Calculated properties

## Sr$_3$Pb$_2$MgO$_8$ (space group Pm, no. 6)
r²SCAN results
volume: 14.9 Å³ per atom

## Pb$_4$Hf$_3$TeO$_{13}$ (space group R3m, no. 160)
HSE06, of the electrons alone, at long wavelengths results
birefringence: 0.018
refractive index: 2.194